## SnO(001)/rhombohedral LaAlO₃(011̄2) interface
r2SCAN+rVV10 results
shortest interatomic distance across the interface: 2.26 angstrom

## I4/mmm SnF4(001) on F-43m InP(100)
r2SCAN+rVV10 results
shortest interatomic distance across the interface: 2.10 angstrom
interface dipole: 1.45 eV

## Pt₂B(0001)/AlSb(111)A interface, coincidence cell 2
r2SCAN+rVV10 results
shortest interatomic distance across the interface: 2.53 angstrom
interface dipole: 1.76 eV

## MnAs(101̄0)/hexagonal BN(0001) interface
r2SCAN+rVV10 results
shortest interatomic distance across the interface: 3.38 angstrom
interface dipole: 0.236 eV

## Pt(100)/PbClF(001) interface
r2SCAN+rVV10 results
shortest interatomic distance across the interface: 2.36 angstrom
interface dipole: 0.338 eV

## Nb₅Si₃(100)/MgS(100) interface
r2SCAN+rVV10 results
shortest interatomic distance across the interface: 2.43 angstrom
interface dipole: 0.482 eV

## Fm-3m Ir(111) on P42/mnm GeO2(100)
r2SCAN+rVV10 results
shortest interatomic distance across the interface: 2.02 angstrom
interface dipole: -0.916 eV